compound; space group; method; result
Ce4CuOS6; P63mc; r²SCAN; magnetic moment 0.2 μB per atom
YPd2In2; P21/m; r²SCAN; "interband ε2 (3 eV) 13; interband ε2 (5 eV) 6.8"
BaPd2Au; R-3m; r²SCAN; "interband ε2 (3 eV) 12; interband ε2 (5 eV) 6.3"
SrScAs; P4/nmm; r2SCAN+rVV10; "colour CIELAB (L*) 57; colour CIELAB (a*) -6; colour CIELAB (b*) -7; colour CIELAB (C*) 9"
Ba3Ni7B2; R-3m; r²SCAN; "mean Bader charge (Ba) 1.00 e; mean Bader charge (Ni) -0.32 e; mean Bader charge (B) -0.38 e"
tin(II) metaphosphate (SnP2O6); C2/c; r²SCAN; "calculated least direct gap 3.65 eV; calculated band gap with spin-orbit coupling 3.50 eV"
Ti4WC5; R-3m; r²SCAN; "absorption of a small sphere in water (400 to 700 nm) 10 μm²/μm³; absorption of a small sphere in water (700 to 1350 nm) 7.5 μm²/μm³"
RhPdPt6; P4/mmm; r²SCAN; "mean Bader basin volume (Rh) 13.3 Å³; mean Bader basin volume (Pd) 13.6 Å³; mean Bader basin volume (Pt) 15.7 Å³"